{"formula": "IrCuNi2Al4", "sg": "R-3m", "xc": "GGA-PBEsol", "DOS near EF (about ±0.2 eV) [states/eV per atom]": 0.304, "G_Hill [GPa]": 82.40, "aggregate Young's modulus Y (VRH) [GPa]": 214.1, "stiffness matrix element C11 [GPa]": 312.3, "stiffness matrix element C12 [GPa]": 122.5, "stiffness matrix element C13 [GPa]": 95.73}
{"formula": "Mn7Pb", "sg": "Fm-3m", "xc": "GGA-PBEsol", "remark": "doubtful", "DOS near EF (about ±0.2 eV) [states/eV per atom]": 1.221, "degree of spin polarisation around EF [%]": 4.97, "highest spin moment of any atom [μB]": 2.410}
{"formula": "chromium monosulfide", "sg": "P63/mmc", "xc": "LDA+SOC", "remark": "not the ground state", "DOS near EF (about ±0.2 eV) [states/eV per atom]": 0.982, "highest spin moment of any atom [μB]": 1.972, "magnitude of the largest atomic orbital magnetic moment [μB]": 0.006, "experiment": "CrS (C2/c): ordered moment 3.4 μB (for Cr, 77 K)"}
{"formula": "RuCu3Al5", "sg": "I-4m2", "case": "-2.4% uniaxial strain parallel to [100]", "xc": "r²SCAN", "DOS near EF (about ±0.2 eV) [states/eV per atom]": 0.444, "strain energy per atom [meV/atom]": 2.996, "σ (uniaxial, tension positive) [GPa]": -2.140}